Within r²SCAN+rVV10, Mn:HfO2 in the antipolar Pbca phase, 9.38 cation% Mn, with compensating V_O on 4.69% of O sites (zero external stress, random alloy modelled by one Hf29Mn3O61 SQS) is found to have an effective coordination number of Mn of 5.4, an average bond length of Mn of 2.160 Å, an effective coordination number of Hf of 6.6, an average bond length of Hf of 2.125 Å, an effective coordination number of O of 3.5 and an average bond length of O of 2.128 Å.
GaN (space group P6_3mc) doped with 9.2×10²⁰ cm⁻³ of Be replacing 2.08% of the Ga atoms (periodic doping, neutral charge state, lattice vectors held at pristine r2SCAN values, 3m symmetry at the dopant) was studied in DFT (r2SCAN) (remark: not checked against measurements), where its average Be nearest-neighbor distance equals 1.825 Å, its smallest first-neighbour distance around beryllium equals 1.821 Å, its longest bond length around Be equals 1.827 Å, its off-site displacement of the beryllium atom equals 0.01 Å and its average bond length of the replaced host atom before doping equals 1.948 Å.
An iron-for-silicon substitution (FeSi) in Si2N2O (space group No. 36) (charge +1, spin 3/2, about C1 symmetry, nucleus: N with 2 Si at 1.76 to 1.77 Å and 1 Fe at 1.79 Å, 1.79 Å from the atom with the most spin) was studied in hybrid DFT (HSE06) (remark: the ground state is unsure), where its ¹⁴N A-tensor eigenvalue of smallest magnitude equals 4.33 MHz, its nitrogen-14 hyperfine interaction tensor eigenvalue with the middle absolute value equals 7.01 MHz, its A(¹⁴N) principal value (largest in magnitude) equals -8.97 MHz and its core spin-polarisation contribution to the ¹⁴N Fermi contact term equals 3.60 MHz.
Within B3LYP-D4/C-PCM, the third intermediate in the aqueous cleavage of the Si-N bond of Si(NH2)3-NHSiF3 (a cluster model of silicon nitride) by HF with H3O⁺ (3 further explicit waters, etchant at 1 mol/L, its parts already together, associative path; at this point: adduct) is found to have an internuclear distance of the scissile Si–N bond to the leaving group of 1.736 Å, a Si–O bond distance (new bond) of 1.648 Å and an angle between the newly formed bond and the leaving-group bond of 127 °.
Within RPBE//rev-vdW-DF2, the reaction Hf(N(CH3)2)2(NH2)* → Hf(HN(CH3)2)(N(CH3)2)(NH)* on Hf/N-terminated HfN(100) (remark: this method puts whole depositions too far uphill; the program warned about an electronic state) is found to have an energy of reaction with all species adsorbed separately of -0.06 eV.
Within rev-vdW-DF2, AlF2* → AlF* + F* on Al/Rh-terminated RhAl(110) (remark: this method puts whole depositions too far uphill) is found to have an energy of reaction with all species adsorbed separately of 0.68 eV.
A substitutional manganese dopant (MnTa) in Ta (space group No. 229) was studied in DFT (r2SCAN) (remark: it's magnetic in only some functionals), where its relaxation volume in a 216-site supercell equals -4.2 Å^3, its d_min(defect–Ta) equals 2.85 Å, its Bader charge on the Mn point-defect atom equals -0.26 e and its local magnetic moment of the Mn defect atom, positive when parallel to the cell's total moment equals 3.12 μ_B.
Mo(NH3)I adsorbed on Mo/N-terminated β-Mo2N(001) was studied in rev-vdW-DF2 (remark: this method missed its lab check), where its energy of formation from Mo(s), HI(g), NH3(g) and H2(g) equals -1.85 eV.
Ir thermal ALD on Ir(111) with Ir(acac)(CO)2 as the precursor and H2O as the co-reactant (doses: 10 Pa for 2 s then 100 Pa for 10 s, with 5 s purges, acac: acetylacetonate) was studied in a mean-field microkinetic model on rev-vdW-DF2 (worse than guessing on published processes) (remark: this model missed its lab check; the model has no sink for the precursor's carbon, so any that stays limits growth; self-limited growth, with solid C favoured), where its net number of Ir atoms deposited per unit area per cycle at 200 °C equals 2.1 atoms/nm².
A C atom (in a molecule with no bond to the surface; bonded to 2 H and 2 C) of intact adsorbed (2,4-dimethylpentadienyl)(ethylcyclopentadienyl)ruthenium on α-cristobalite SiO2(101) with 4.9 single silanols per nm² (coverage 0.61 per nm²) was studied in r²SCAN on r²SCAN+rVV10 geometries, where its ground-state Bader charge of C equals 0.17 e, its Bader charge on C in the core-hole state, including the charge of the hole equals -1.10 e and its adsorbate's uptake of Bader electrons in response to core ionisation (overstates the charge transfer) equals 0.05.
Within HSE06-D3(BJ)//r²SCAN+rVV10, the reaction PH3(g) → PH2* + H* (dissociative adsorption; PH2 goes to the Ga atom and H to the P atom) at two bonded surface atoms (bare Ga and bare P) on clean GaP(110) surface (computational cell spanning 1.25 nm^2) (remark: its k-points omit Γ, so the gap may be too wide) is found to have a theoretical HOMO–LUMO gap of the thin slab before reaction (including surface states) of 2.34 eV, a highest occupied level of the slab relative to the vacuum level before the reaction of -6.03 eV, a vacuum-referenced LUMO level of the slab prior to the reaction of -3.69 eV, a theoretical thin-slab E_g at the TS including surface states of 2.40 eV and a theoretical gap between the highest occupied and lowest unoccupied levels of the thin slab bearing the adsorbed products (surface states included) of 2.38 eV.
Within PBE0-D3(BJ), the gas-phase reaction ZnMe2(thf) → ZnMe2 + THF (thf: tetrahydrofuran) is found to have a r(Zn-O), leaving ligand, reactant geometry of 2.422 Å, a total Mayer-Wiberg bond order to the leaving ligand of 0.05, a relaxed bond force constant k_relaxed for the bond that dissociates of 14 N/m, a net charge on the dissociating ligand in the undissociated reactant from Bader analysis of 0.02 e and a bond snapping energy (electronic, unrelaxed fragments) of 37 kJ mol⁻¹.